intermetallic BaRhCu2 in R3m, No. 160, Cs incorporated on the Ba sublattice, 1 of 8 replaced / vdW-DF-cx (remark: doubtful: it includes the strain energy of another functional's geometry) / ΔE_sub 1.8 eV
quaternary Heusler SnCoRhMn, (110) slab, 8.6 Å slab / r2SCAN / workfunction 4.6 eV
CuAsO4 in C2/c, No. 15, neutral Cu vacancy, 36 atoms/cell / DSH / total spin magnetic moment of the cell 3 μB / maximum local spin moment 0.728 μB
intermetallic TiCrIr6 in P4/mmm, No. 123 / PBEsol / DOS within ~0.4 eV of E_F 0.732 states/eV per atom / spin polarisation in the vicinity of the Fermi level 21.46 % / maximum local spin moment 0.804 μB
Hf2IrAl3 in P63/mmc, neutral Al vacancy, 36-atom cell, from the pure elements / PET-OMAD-S (machine-learned potential) / formation energy 2.4 eV
Ta5NbC6 (tantalum niobium carbide) in P-3m1, No. 164, neutral Nb vacancy, 48 atoms/cell / r2SCAN / average displacement of first-nearest-neighbor atoms away from the defect site 0.039 Å / largest displacement of a host atom 0.089 Å
intermetallic CaLa4Au5 in P4/mmm, No. 123, (101) slab, 10.8 Å slab / r2SCAN / calculated energy gap 0.0 eV
Al2GaIn3N4P2 in C2, No. 5 / r2SCAN / density 5.067 g cm⁻³ / mean nearest-neighbour (NN) spacing 2.093 Å / lattice parameter along the a axis 5.056 Å / b 15.03 Å / c lattice constant 5.056 Å / angle β between the conventional lattice vectors a and c 91.31 deg